Calculated properties

With RPBE//rev-vdW-DF2, we obtain for CH<sub>2</sub>CH* dissociation into CH<sub>2</sub>* and CH* on Ir(211) (remark: not checked against measurements) a Δ<sub>r</sub>E for separately adsorbed species of -0.15 eV.
With r2SCAN+rVV10, we obtain for the reaction H* + H* → H2(g) (recombinative desorption) at the two atoms of one dimer (Si-H and Si-H) on otherwise clean silicon (001) surface with 2×1 periodicity and a single carbon atom immediately below the reaction site (2.36 nm² surface cell) (remark: not checked against measurements) a reaction energy with products at infinite separation of 2.25 eV, a reaction energy to the adsorbed products, before desorption of 2.18 eV and a product desorption energy of 0.07 eV.
With rev-vdW-DF2//r2SCAN+rVV10, we obtain for the reaction Ru(chd)(CO)3 → Ru(chd)(CO)2* + CO* (Ru(chd)(CO)3 = tricarbonyl(1,3-cyclohexadiene)ruthenium) at a full inhibitor layer of butanethiol (bound by BuSH → C4H9S* + ½ H2; 5.7 per nm²), less one molecule per cell, on bare (0001) face of ruthenium (1.57 nm² supercell) (remark: not checked against measurements; other bonds change too; the inhibitors move aside, over an unknown barrier) an E(adsorbed products) − E(separated reactants) of -0.91 eV.
With RPBE//rev-vdW-DF2, we obtain for the reaction WHCl4* + H* → WCl4* + H2* on W(110) (remark: this method puts whole depositions too far uphill) a Δ<sub>r</sub>E for separately adsorbed species of 0.94 eV.
Calculations on the reaction In-O + H2O → In-OH + H-O of one molecule with one In-O bond in InGaZnO<sub>4</sub> in the amorphous state (a single bond of length 2.13 Å selected for low TS energy, target In bound to 5 O, departing O bound to 1 Ga plus 2 In at 94° and 120° from the bond) with rev-vdW-DF2 on r2SCAN+rVV10 geometries (remark: the same calculation in r2SCAN+rVV10 missed its lab check on reaction energies; a learned potential made the glass; other bonds change too; the search is unsure in glasses with a metal; the attacked bond doesn't fully break) yield a net reaction energy E<sub>rxn</sub> (reference: molecule in vacuum and empty glass matrix, negative values favorable) of 0.23 eV.
Calculations on the Ta(NH<sub>2</sub>)Br<sub>5</sub>*-to-Ta(HBr)(NH)Br<sub>4</sub>* step on an ε-TaN(10-11) slab terminated by N atoms with optB88-vdW//rev-vdW-DF2 (remark: this method puts whole depositions too far uphill) yield a Δ<sub>r</sub>E for separately adsorbed species of 1.41 eV.
With r2SCAN+rVV10//rev-vdW-DF2, we obtain for the reaction chain-C6* → CCCCC* + C* on Si-terminated CoSi2(111) (chain-C6: a chain of bare carbon atoms) (remark: not checked against measurements; the surface itself rearranges) a Δ<sub>r</sub>E for separately adsorbed species of 1.06 eV.
With ωB97M-V//r2SCAN+rVV10, we obtain for the reaction Mo(CO)6 → Mo(CO)5* + CO at a full inhibitor layer of 1,3-dimethylimidazol-2-ylidene (bound by IMe + H* → C5H9N2*; 0.7 per nm²) on amorphous SiO<sub>2</sub> with 4.1×10¹⁴ OH/cm² (1.45 nm² supercell) (remark: not checked against measurements; one patch of a glass that a learned potential made; the slab has a lower form) an E(adsorbed products) − E(separated reactants) of -0.33 eV and a ΔE<sub>rxn</sub> (separated reactants → separated products) of -0.12 eV.
With RPBE//rev-vdW-DF2, we obtain for H loss from adsorbed Mo(NH<sub>2</sub>)Br<sub>2</sub> to give Mo(NH)Br<sub>2</sub>* and H* on β-Mo<sub>2</sub>N(001) with Mo/N termination (remark: this method puts whole depositions too far uphill) a Δ<sub>r</sub>E for separately adsorbed species of -0.01 eV.
Calculations on the reaction TiCl* → Ti* + Cl* on N/Ti-terminated TiN(100) with RPBE//rev-vdW-DF2 (remark: this method puts whole depositions too far uphill) yield a Δ<sub>r</sub>E for separately adsorbed species of 1.09 eV.
Calculations on cleavage of Al(CH<sub>3</sub>)ClF* into AlClF* and CH<sub>3</sub>* on γ-TiAl(110) terminated by Al with RPBE//rev-vdW-DF2 (remark: this method puts whole depositions too far uphill) yield a Δ<sub>r</sub>E for separately adsorbed species of 0.32 eV.
Calculations on Al(CH<sub>3</sub>)<sub>2</sub>ClF(ads) → Al(CH<sub>3</sub>)ClF(ads) + CH<sub>3</sub>(ads) on mixed-terminated (Al/Ir) IrAl(110) with optB88-vdW//rev-vdW-DF2 (remark: this method puts whole depositions too far uphill) yield a Δ<sub>r</sub>E for separately adsorbed species of -0.79 eV.
Calculations on the reaction (Cp)* → CHCHCHCHCH* on Ni/Si-terminated NiSi(010) (axes b < a < c) with rev-vdW-DF2 (remark: not checked against measurements; the surface itself rearranges) yield a Δ<sub>r</sub>E for separately adsorbed species of 0.39 eV.
Calculations on the reaction F* + H* → HF(g) (recombinative desorption) at the two atoms of one dimer (Ge-F and Ge-H) on otherwise H-covered Si(001)-2×1 (2.36 nm² cell) with HSE06-D3(BJ)//r2SCAN+rVV10 (remark: not checked against measurements) yield a reaction energy with products at infinite separation of 1.72 eV, a reaction energy to the adsorbed products, before desorption of 1.44 eV and a product desorption energy of 0.28 eV.
Calculations on the reaction Sn (adatom) + Ga (top layer) → Sn (top layer) + Ga (adatom) (an adatom's exchange into the top layer) on clean GaAs(110) (1.35 nm² cell) with RPBE//r2SCAN+rVV10 (remark: not checked against measurements) yield an energy of the products relative to the reactants of -0.17 eV.
With RPBE//rev-vdW-DF2, we obtain for the surface reaction SiHF<sub>3</sub>(ads) → SiHF<sub>2</sub>(ads) + F(ads) on C49-TiSi<sub>2</sub>(021) with Si termination (lattice parameters a < c < b) (remark: not checked against measurements) a Δ<sub>r</sub>E for separately adsorbed species of 0.05 eV.